Formula & Space group & Case & Functional & Remark & Result \\
\hline
elemental silicon & - & B on a lattice site paired with Se on a lattice site (B_Si–Se_Si), total magnetic moment 0 μB for q = +1 and 1 μB for q = 0 & HISS & such values missed their lab check & emission width at 0 K (electron capture at charge +1) 0.06 eV; emission width at 0 K (hole capture at charge 0) 0.07 eV \\
gallium monophosphide & - & H interstitial (H_i), total magnetic moment 0 μB for q = +1 and 1 μB for q = 0, metastable configuration at q = 0 & DD-r²SCAN & one charge is never the lowest (negative U); such values missed their lab check & emission width at 0 K (electron capture at charge +1) 0.12 eV; emission width at 0 K (hole capture at charge 0) 0.24 eV \\
gallium mononitride & - & Cd on the Ga site paired with Mg on the Ga site (Cd_Ga–Mg_Ga), total magnetic moment 1 μB for q = -1 and 0 μB for q = -2 & HISS & the pair isn't bound at some charges; such values missed their lab check & emission width at 0 K (electron capture at charge -1) 0.43 eV; emission width at 0 K (hole capture at charge -2) 0.38 eV \\
4H-carborundum & - & C-on-Si antisite paired with a F interstitial (C_Si–F_i), Si_h site, net magnetic moment 1 μB at q = 0 and 0 μB at q = -1, not the lowest-energy form but a metastable one at q = -1 & DFT-HSE06 & one charge is never the lowest (negative U); the pair isn't bound at some charges; such values missed their lab check & emission width at 0 K (hole capture at charge -1) 0.56 eV \\
c-boron nitride & - & B-on-N antisite (B_N), total magnetic moment 1 μB for q = +1 and 2 μB for q = 0 & HISS & the spin is unsure; a lower electronic state was found; such values missed their lab check & emission width at 0 K (electron capture at charge +1) 0.95 eV; emission width at 0 K (hole capture at charge 0) 0.55 eV \\
ordered Hf0.5Zr0.5O2 & Pc, no. 7 & Si on the Hf site (Si_Hf), total magnetic moment 0 μB for q = 0 and 1 μB for q = -1, metastable configuration at q = 0 & DFT-HSE06 & the host also self-traps holes; such values missed their lab check & emission width at 0 K (hole capture at charge -1) 0.47 eV \\
cubic diamond (carbon) & - & Sn on a lattice site paired with a monovacancy (Sn_C–v_C), total magnetic moment 2 μB for q = 0 and 1 μB for q = -1 & HISS & such values missed their lab check & emission width at 0 K (electron capture at charge 0) 0.16 eV; emission width at 0 K (hole capture at charge -1) 0.16 eV \\
alpha-aluminium oxide & R-3c, no. 167 & Mo interstitial (Mo_i), total magnetic moment 2 μB for q = +2 and 1 μB for q = +1 & DFT-HSE06 & such values missed their lab check & emission width at 0 K (electron capture at charge +2) 0.74 eV; emission width at 0 K (hole capture at charge +1) 0.75 eV \\
wurtzite AlN & P63mc & Be on Al's site next to interstitial H, net spin 1 μB at charge -1 and 0 μB at charge -2 & HISS & one charge is never the lowest (negative U); the pair isn't bound at some charges; such values missed their lab check & emission width at 0 K (electron capture at charge -1) 0.89 eV; emission width at 0 K (hole capture at charge -2) 0.69 eV \\
monoclinic HfO2 & P21/c & Nb on Hf's site next to Si on Hf's site, net spin 2 μB at charge -1 and 1 μB at charge -2, in a metastable form at charge -2 & DFT-r2SCAN & the host also self-traps holes; such values missed their lab check & emission width at 0 K (hole capture at charge -2) 0.47 eV \\
cubic yttrium(III) oxide & Ia-3, no. 206 & Zn on the Y site (Zn_Y), Y site with O coordination number 6 and average bond distance 2.28 Å, supercell moment 3 μB for charge +2, 2 μB for charge +1, metastable atomic arrangement for charge +1 & HISS & the same atoms are lower as another defect; the spin is unsure; such values missed their lab check & emission width at 0 K (electron capture at charge +2) 0.55 eV \\
magnesium monoxide & - & Cu on the Mg site (Cu_Mg), total magnetic moment 1 μB for q = 0 and 0 μB for q = -1 & DFT-HSE06 & such values missed their lab check & emission width at 0 K (electron capture at charge 0) 0.75 eV; emission width at 0 K (hole capture at charge -1) 0.71 eV \\
A-type lanthanum(III) oxide & - & C on the O site (C_O), total magnetic moment 0 μB for q = +6 and 1 μB for q = +5, metastable configuration at q = +6 & HISS & one charge is never the lowest (negative U); an unsure charge correction; such values missed their lab check & emission width at 0 K (electron capture at charge +6) 0.42 eV \\
monoclinic indium gallium zinc oxide & P2/m, no. 10 & Sn on the Ga site paired with a missing In atom (Sn_Ga–v_In), ordered cation arrangement, at the In site with 6 O nearest neighbours, mean distance 2.19 Å, net magnetization 2 μB in charge state +2 and 1 μB in charge state +1 & HISS & the same atoms are lower as another defect; such values missed their lab check & emission width at 0 K (electron capture at charge +2) 0.53 eV \\
beta-Ga2O3 & C2/m & Au on Ga's site, on the Ga site with 6 O neighbours at a mean 2.00 Å, net spin 1 μB at charge +1 and 0 μB at charge 0 & DD-r²SCAN & the host also self-traps holes; such values missed their lab check & emission width at 0 K (hole capture at charge 0) 0.51 eV \\
aluminium arsenide & - & Al-on-As antisite (Al_As), total magnetic moment 1 μB for q = -1 and 0 μB for q = -2 & DFT-r2SCAN & such values missed their lab check & emission width at 0 K (hole capture at charge -2) 0.17 eV \\
α-quartz silicon(IV) oxide & P3_221, no. 154 & Ge on the Si site paired with Sn on the Si site (Ge_Si–Sn_Si), total magnetic moment 1 μB for q = -1 and 0 μB for q = -2 & DFT-HSE06 & the same atoms are lower as another defect; such values missed their lab check & emission width at 0 K (hole capture at charge -2) 0.62 eV \\
rutile germanium oxide & P4_2/mnm, no. 136 & Fe on the Ge site (Fe_Ge), total magnetic moment 4 μB for q = 0 and 5 μB for q = -1, metastable configuration at q = 0 & HISS & such values missed their lab check & emission width at 0 K (electron capture at charge 0) 0.74 eV \\
cubic indium sesquioxide & - & Se on the O site (Se_O), total magnetic moment 1 μB for q = +3 and 0 μB for q = +2, metastable configuration at q = +3 & DD-r²SCAN & it has rearranged away from the named sites; one charge is never the lowest (negative U); such values missed their lab check & emission width at 0 K (electron capture at charge +3) 0.47 eV \\
beta-trisilicon tetranitride & - & O on the N site paired with a missing N atom (O_N–v_N), N sites: CN = 3 to Si, d_avg = 1.73 Å, and CN = 3 to Si, d_avg = 1.74 Å, M = 0 μB (q = -2), 1 μB (q = -3) & DFT-HSE06 & such values missed their lab check & emission width at 0 K (hole capture at charge -3) 0.55 eV \\
tetragonal rutile O2Sn & - & rhenium-for-tin substitution, spin-polarized, total moment 0 μB at charge state +3 and 1 μB at charge state +2 & DFT-r2SCAN & one charge would lose its carrier to a band; such values missed their lab check & emission width at 0 K (electron capture at charge +3) 0.47 eV \\
monoclinic zirconium oxide & - & C on the O site (C_O), O site with Zr coordination number 3 and average bond distance 2.09 Å, supercell moment 1 μB for charge +1, 0 μB for charge 0, metastable atomic arrangement for charge 0 & DFT-HSE06 & one charge is never the lowest (negative U); the host also self-traps holes; such values missed their lab check & emission width at 0 K (hole capture at charge 0) 0.57 eV \\
zinc-blende InP & F-43m & Sb on In's site, net spin 1 μB at charge +1 and 0 μB at charge 0 & DD-r²SCAN & such values missed their lab check & emission width at 0 K (hole capture at charge 0) 0.16 eV \\